monticellite (CaMgSiO4) in Pnma, (100) surface by r²SCAN → ionization energy 3.95 eV
Al4Mo3Ge2 in C2, #5 by r²SCAN → volume 15.0 Å³/atom
Y2TiN in Immm by r²SCAN → bulk modulus 76 GPa
CrVO4-type VPO4 in Cmcm by r2SCAN+U+rVV10 → formation energy -2.56 eV/atom
Ti5N2 in C2/c, (21-1) surface by GGA-PBEsol → work function 3.29 eV
L21 GaTaCo2 by r²SCAN → density 11.85 g/cm³, energy above competing phases -111 meV/atom, cohesive energy 5.43 eV/atom, states at Fermi level 0.18 per eV per atom
Cr3C in Pnma, #62 by r²SCAN → density 7.16 g/cm³, energy above competing phases 113 meV/atom, cohesive energy 4.41 eV/atom, states at Fermi level 0.60 per eV per atom
InPd4Sb in Pnma, #62, neutral vacancy on the Sb sublattice, Sb-rich conditions by r²SCAN → formation energy 2.02 eV
CrLa3Si6O18 in P312, #149 by HSE → computed least direct gap 5.08 eV
SrCaTi2O6 in Cmcm by r²SCAN → volume 11.6 Å³/atom
MgZnS2 in P-4m2 by DD-RSH-CAM → computed band gap by DD-RSH-CAM 4.66 eV
VSiO3 in C2/c, #15 by HSE → net magnetic moment 0.00 μB/atom